Crystal	Symmetry	System	Functional	Remark	Result
Ni$_3$Pt$_5$Ir	P31m, trigonal	-	AM05	-	N(E) within ~0.2 eV of E$_F$ 1.723 states/eV per atom; spin polarization near E$_F$ -26.17 %; largest single-site spin moment (m$_{max}$) 0.611 μ_B
ZnNi$_2$Sc$_3$	P4/mmm, tetragonal	-	BLYP	-	N(E) within ~0.2 eV of E$_F$ 0.774 states/eV per atom
L12 Ni3Sn	Pm-3m	+1.6% uniaxial strain along [001]	DFT-r2SCAN	-	N(E) within ~0.2 eV of E$_F$ 0.664 states/eV per atom; average Fermi velocity 1.511 10⁵ m/s; elastic strain energy 1.683 meV atom⁻¹; σ$_{uniaxial}$ (tensile > 0) 2.798 GPa
AlSrSi$_2$	P$\bar{3}$m1, trigonal	-	SG4	doubtful	N(E) within ~0.2 eV of E$_F$ 0.236 states/eV per atom
Sn$_3$Se$_4$	C2/m, monoclinic	-	AM05	-	N(E) within ~0.2 eV of E$_F$ 0.399 states/eV per atom
L12 TiAl3	Pm-3m	-	SCAN+rVV10	-	N(E) within ~0.2 eV of E$_F$ 0.558 states/eV per atom; average Fermi velocity 5.272 10⁵ m/s
Zn$_2$PdZr$_3$	P4/mmm, tetragonal	-	LDA (VWN)	-	N(E) within ~0.2 eV of E$_F$ 0.799 states/eV per atom
Ni$_3$FeCo$_4$	Im$\bar{3}$m, cubic	-	DFT-HSE06	-	N(E) within ~0.2 eV of E$_F$ 0.382 states/eV per atom; spin polarization near E$_F$ -16.48 %; largest single-site spin moment (m$_{max}$) 3.355 μ_B
Tl$_5$CuY	P4/mmm, tetragonal	in the YCuIn$_5$ lattice	WC	doubtful	N(E) within ~0.2 eV of E$_F$ 0.492 states/eV per atom
Ni$_2$CaSi	R$\bar{3}$m, rhombohedral	-	DFT-PBEsol	-	N(E) within ~0.2 eV of E$_F$ 0.580 states/eV per atom; average Fermi velocity 5.300 10⁵ m/s; G$_{VRH}$ 41.13 GPa; VRH Young's modulus 106.9 GPa; C$_{11}$ 217.1 GPa; C$_{12}$ 82.62 GPa
PtRhMo	I4mm, tetragonal	-	DFT (LDA)	-	N(E) within ~0.2 eV of E$_F$ 0.764 states/eV per atom; average Fermi velocity 5.085 10⁵ m/s; directionally averaged bare plasma frequency 6.913 eV; in-plane Drude plasma frequency 7.851 eV; mean ρ$_0$ × λ over crystal directions 6.636 10⁻¹⁶ Ω m²; basal-plane ρλ 5.141 10⁻¹⁶ Ω m²
Pb2S3	R-3m	on the lattice of Sn2S3	r2SCAN+rVV10+SOC	-	N(E) within ~0.2 eV of E$_F$ 0.461 states/eV per atom
Cu$_2$NiSc$_3$	Cmmm, orthorhombic	+3% biaxial strain parallel to (001), zero out-of-plane strain	DFT-r2SCAN	-	N(E) within ~0.2 eV of E$_F$ 0.675 states/eV per atom; direction-averaged in-plane stress σ$_{ip}$ (positive for tension) 6.012 GPa
HgNi$_2$Sc$_3$	P4/mmm, tetragonal	-	DFT-r2SCAN	-	N(E) within ~0.2 eV of E$_F$ 0.640 states/eV per atom; G$_{VRH}$ 44.66 GPa; VRH Young's modulus 117.1 GPa; C$_{11}$ 170.8 GPa; C$_{12}$ 64.22 GPa; C$_{13}$ 80.28 GPa
IrPdZnGa	F-43m	-	PBEsol+SOC	-	N(E) within ~0.2 eV of E$_F$ 0.399 states/eV per atom; average Fermi velocity 5.767 10⁵ m/s
Ni$_2$Ge	P$\bar{6}$2m, hexagonal	-	DFT-PBEsol	-	N(E) within ~0.2 eV of E$_F$ 0.392 states/eV per atom
AlCuTa	P$\bar{6}$2m, hexagonal	-	r2SCAN+rVV10	-	N(E) within ~0.2 eV of E$_F$ 0.457 states/eV per atom
HfSb$_2$	I4/mmm, tetragonal	-	DFT-r2SCAN	-	N(E) within ~0.2 eV of E$_F$ 0.399 states/eV per atom; average Fermi velocity 8.729 10⁵ m/s; directionally averaged bare plasma frequency 6.647 eV; in-plane Drude plasma frequency 6.514 eV; Drude plasma frequency for light polarized along c 6.904 eV; mean ρ$_0$ × λ over crystal directions 11.74 10⁻¹⁶ Ω m²
SnTi$_3$H	Pm$\bar{3}$m, cubic	-	PBEsol+SOC	-	N(E) within ~0.2 eV of E$_F$ 1.208 states/eV per atom
Ti$_2$N	P$\bar{3}$m1, trigonal	-	HSE12s	-	N(E) within ~0.2 eV of E$_F$ 0.681 states/eV per atom; average Fermi velocity 3.094 10⁵ m/s
CdCuAgSc	F$\bar{4}$3m, cubic	-	DFT-HSE06	-	N(E) within ~0.2 eV of E$_F$ 0.517 states/eV per atom; average Fermi velocity 6.209 10⁵ m/s; G$_{VRH}$ 31.55 GPa; VRH Young's modulus 84.50 GPa; C$_{11}$ 105.1 GPa; C$_{12}$ 78.68 GPa
InSrGe	C2/m, monoclinic	-	DFT-r2SCAN	-	N(E) within ~0.2 eV of E$_F$ 0.186 states/eV per atom; directionally averaged bare plasma frequency 2.663 eV; mean ρ$_0$ × λ over crystal directions 50.20 10⁻¹⁶ Ω m²
Pt$_3$TeS$_2$Se$_3$	Cm, monoclinic	-3% [010] uniaxial strain	vdW-DF-cx	-	N(E) within ~0.2 eV of E$_F$ 0.098 states/eV per atom
SrZnAgSn2	I-4m2	on the lattice of SrMgAgSn2	DFT-HSE06	-	N(E) within ~0.2 eV of E$_F$ 0.205 states/eV per atom